Computed values

| Compound | Case | Theory | Remark | Result |
|---|---|---|---|---|
| In at the bcc Mo Σ5 (310)[001] symmetric tilt GB | one solute per 0.78 nm² of boundary area | DFT-r2SCAN | this method missed its lab check | impurity segregation energy from substitutional solution in bulk molybdenum, energetically most favourable site (negative if bound) -0.61 eV |
| Ru at the coincidence interface of Mo(110) with Ti-terminated TiN(111) | substituting on the most open Mo site, one solute atom per 0.98 nm², matched at 14:13 surface cells, rotated by 0.8°, TiN strained by 0.2% and -2.7% | DFT-r2SCAN | not checked against measurements; an idealized interface, with no sites tried inside the TiN | solute binding energy relative to a substitutional site in bulk Mo, negative if bound -0.61 eV |